Calculated properties

| compound | theory | E_abs(⁴A_2 → ⁴T_2) [eV] | Stokes shift of the quartet T2 excited state [eV] | emission energy [eV] |
|---|---|---|---|---|
| Rb2LiScF6:Cr3+ (2.3 GPa) | embedded-cluster CASCI(3,5) on r²SCAN orbitals | 1.739 | 0.358 | 1.382 |